formula & symmetry & case & method & remark & principal ²⁹Si hyperfine value (smallest in size) [MHz] & principal ²⁹Si hyperfine value (middle in size) [MHz] & principal ²⁹Si hyperfine value (largest in size) [MHz] \\
\hline
diamond cubic Si & Fd$\bar{3}$m, No. 227 & $\mathrm{Zn_{Si}}$–$\mathrm{Ge_{Si}}$ center, charge +1, spin 3/2, about C3v symmetry, nucleus: Si with 4 Si at 2.36 Å, 6.01 Å from the atom with the most spin, mean of 3 alike & HSE06 hybrid DFT & the ground state is unsure; probably depends on the cell's size; sensitive to the k-mesh; the isotropic part lacks core polarization & -1.35 & -1.36 & -6.27 \\